Simulation summary

In6Ga in P4/mmm / DFT (r2SCAN) / bulk modulus 42 GPa
hexagonal KNdO2 in P6_3/mmc, No. 194 / r²SCAN+rVV10 / density 5.10 g/cm³ / energy above competing phases 7 meV/atom [expt.: KNdO2 (α-NaFeO2 type, R-3m): density = 5.15 g/cm³ (powder, directly measured, not X-ray density)]
cubic DyMg2Zn in F-43m, No. 216 / r²SCAN, at 300 K with vibrations / volume at 300 K with vibrations by r2SCAN 21.79 Å³ per atom
orthorhombic HgAs4 in P2_12_12_1, No. 19 / DFT (r2SCAN) / density 6.44 g/cm³ / cohesive energy 2.36 eV/atom